1. Si DB with Si_2O backbonding near the HfSiO4/Si(001) interface, 0.6 Å into the Si from interface 2, the lower (001) face of Si against HfSiO4, total charge 0, reaction: Si-H + H2O → Si-OH + H2: HISS (remark: one path at one site in one model; not checked against measurements) activation barrier in the forward direction 1.72 eV, barrier height for the reverse reaction 1.44 eV, reaction energy ΔE_r (E_FS − E_IS) 0.27 eV
2. an As dangling bond (backed by two Ga) near the interface of Al2O3 on As-terminated GaAs(001), 0.7 Å into the GaAs from interface 1, the upper As-terminated (001) face of GaAs against Al2O3, total charge +1, reaction: As-H → bare As + H in a nearby bond: HISS + transition-state theory with a kT/h prefactor (remark: one path at one site in one model; a route with other bond changes is lower; the bonds that change differ from those named; not checked against measurements) log10(k_reverse [s⁻¹]) at 125 °C, incl. ZPE 3.5, log10(k_reverse [s⁻¹]) at 400 °C, incl. ZPE 7.5
3. aqueous equilibrium [Ag(SO4)(H2O)3]⁻ ⇌ [Ag(SO4)(OH)]²⁻ + 2 H2O + H⁺, ligand, in any protonation state: sulfate: r²SCAN-D4/SMD//B3LYP-D4 with no outer waters and a literature proton hydration energy (remark: the same calculation in ωB97M-V/SMD missed its lab check; the method's mean absolute error on like measurements is 4.0 log units; a structure keeps a stray imaginary mode) ionisation constant pKa at 25 °C 11.1
4. Rh_4 on hydroxylated m-HfO2(-111) (2.3 terminal and 2.3 bridging OH groups per nm²), lowest total energy among the structures sampled, no cluster-surface reaction: rev-vdW-DF2 (remark: the same calculation in r2SCAN+rVV10 missed its lab check; rests on an intact structure that is metastable against reacting with the surface) energy per atom relative to the bulk metal 2.28 eV, binding energy per atom relative to free atoms (positive = bound) 3.83 eV, ΔE of fission into supported clusters of size 2 and 2 2.28 eV
5. IrCl3 adsorbed on Ir(111) precovered with 7.8 NH per nm², 1.03 nm² cell: RPBE//rev-vdW-DF2 (remark: the same calculation in rev-vdW-DF2 missed its lab check on clean surfaces; the layer rearranges into a higher form than its reference, and a lower one may exist; an adsorbed state may be short-lived; it may split as it lands; the layer has a lower arrangement that the search missed) ΔE_ads relative to the clean surface (positive = weaker adsorption) 0.70 eV
6. gaseous Al(allyl)2, name: bis(allyl)aluminium: G0W0@ωB97X-D3(BJ)//ωB97X-D3(BJ) (remark: not checked against measurements) binding energy of occupied level 7, counted from the highest, with levels of like energy grouped 12.9 eV, binding energy of occupied level 8, counted from the highest, with levels of like energy grouped 13.2 eV, binding energy of occupied level 9, counted from the highest, with levels of like energy grouped 13.5 eV, binding energy of occupied level 10, counted from the highest, with levels of like energy grouped 13.8 eV, binding energy of occupied level 11, counted from the highest, with levels of like energy grouped 14.1 eV, binding energy of occupied level 12, counted from the highest, with levels of like energy grouped 14.4 eV
7. gaseous CoHCl2, name: dichlorohydridocobalt: binary-encounter-Bethe (BEB) theory on G0W0 levels//ωB97X-D3(BJ) (remark: not checked against measurements) maximum total ionisation cross section by electron impact 10.1 Å², incident electron energy at maximum ionization cross section 82 eV
8. otherwise bare InN(10-10), reaction NH2* → NH* + H* (decomposition of an adsorbed fragment; the group's H moves to a surface N atom that is three or more bonds from its site, and its N atom bonds to a surface In atom that is two bonds from its site) at two bonded surface atoms (In-NH2 and N-H), 1.61 nm² surface cell: rev-vdW-DF2//r²SCAN+rVV10 (remark: r2SCAN+rVV10 missed its lab check on barriers; the surface rearranged as it relaxed) activation energy barrier (E_a) 1.33 eV, activation energy for the back reaction 1.18 eV
9. cyclo[CCHCHCHCHCH]_ad + O_ad → cyclo[CCCHCHCHCH]_ad + OH_ad on the (100) surface of Rh: rev-vdW-DF2 C–H distance in the transition state, breaking bond 1.47 angstrom, length of the forming H-O bond in the transition state 1.15 angstrom, abs(ν_imag) at the TS, rigid slab 1027 cm⁻¹, q_ads(TS), net Bader charge -0.85 e, zero-point energy correction to the forward activation energy -0.12 eV
10. otherwise clean InAs(110), reaction H2(g) + CH3* → H* + CH4(g) (exchange with a surface group; the molecule's H atom bonds to the surface group's C atom, and the rest of the molecule stays on the surface) at a surface In atom, a neighbouring As bears H, 1.57 nm² cell: transition-state theory on ωB97M-V//r²SCAN+rVV10 (remark: not checked against measurements) log₁₀ of the rate of crossing the barrier from the gas, per free site, in s⁻¹, at p = 1 Torr and T = 400 °C -7.9, log₁₀ of the rate of crossing the barrier from the gas, per free site, in s⁻¹, at p = 1 Torr and T = 550 °C -5.9, log₁₀ of the rate of crossing the barrier from the gas, per free site, in s⁻¹, at p = 1 Torr and T = 700 °C -4.5
11. Si0.5Ge0.5(100)-(2×1):H surface (initially one H per dimer atom) with HF added at a coverage of 3.3 nm⁻², recoil ejection of F from the surface, 8.195 eV F recoil perpendicular to and away from the surface, outermost site, 1 F–Si surface bond, cell area 1.22 nm², 0 K, one run: r²SCAN molecular dynamics site-projected magnetic moment of the F (atomic spheres) at 6.14 fs 0.00 Bohr magnetons, site-projected magnetic moment of the F (atomic spheres) at 13.36 fs 0.00 Bohr magnetons, site-projected magnetic moment of the F (atomic spheres) at 22.06 fs 0.00 Bohr magnetons, site-projected magnetic moment of the F (atomic spheres) at 31.06 fs 0.38 Bohr magnetons, site-projected magnetic moment of the F (atomic spheres) at 44.56 fs 0.48 Bohr magnetons, site-projected magnetic moment of the F (atomic spheres) at 59.56 fs 0.53 Bohr magnetons
12. Si2H6(ads) → SiH3SiH2(ads) + H(ads) on Si-terminated CoSi2(111), PF3-precovered at 1.8 nm⁻², surface cell area 1.12 nm²: RPBE//rev-vdW-DF2 (remark: the barrier may be far too high, as the top wasn't joined to the reactant; any barrier to entering the layer is left out; no saddle, as the path falls straight to the products) E_max(proposed path) − E(gas-phase reactant) 0.71 eV
13. amorphous Ga-Zn oxide (Ga:Zn = 5:1), O atom (neighbours Ga at 1.84 Å (which has 4 O), Ga at 1.86 Å (3 O), Zn at 2.00 Å (4 O); 2.42 Å from the defect) at an O vacancy holding one H (charge 0; as H on metal; the missing O was bonded to 2 Ga and 1 Zn; nearest metals Ga at 1.8 Å, Zn at 2.0 Å, Ga at 2.2 Å, Ga at 2.6 Å and Ga at 2.8 Å): HSE06 on r²SCAN geometries (remark: a learned potential made the glass; it may ionize in a larger cell; this form is never the stable one in HSE06) s-orbital spin population in the atom's PAW sphere 0.005 electrons, p-orbital spin population in the atom's PAW sphere 0.044 electrons
14. amorphous GaZnO_x (Ga/Zn = 1/1), Ga atom (bonded to 5 O at 1.86 to 2.04 Å), non-defective cell, melt-quench realization 7: r²SCAN with semicore states (remark: such values missed their lab check; a learned potential made the glass) ⁷¹Ga quadrupole coupling constant (C_Q) -12.9 MHz
15. gas-phase protolysis Pt(CH3)2CpI + HI → Pt(CH3)CpI2 + CH4: transition-state theory with Eckart tunneling on r²SCAN-D4//ωB97X-D3(BJ) (remark: the same calculation in ωB97M-V missed its lab check on rates) log10(k_∞/cm³ molecule⁻¹ s⁻¹) at 100 °C -26.9, log10(k_∞/cm³ molecule⁻¹ s⁻¹) at 200 °C -24.2, log10(k_∞/cm³ molecule⁻¹ s⁻¹) at 300 °C -22.4, log10(k_∞/cm³ molecule⁻¹ s⁻¹) at 400 °C -21.1
16. crystalline InGaZnO4 (R3m) at a substitutional La doping level of 1.4×10²¹/cm³ (Zn-site fraction 11.1%), layered Ga/Zn ordering, periodically repeated neutral impurities, r2SCAN lattice of the pure host crystal, spin-orbit coupling not included: DFT (r2SCAN) (remark: the same calculation in HSE06 missed its lab check) rigid-band blue shift of the absorption edge of the undoped host at the same electron density 1.350 eV, rigid-band electron optical effective mass of the undoped host at equal carrier density 0.467 mₑ, unscreened plasmon energy of the undoped host at matched electron density in the rigid-band approximation (RBA) 2.01 eV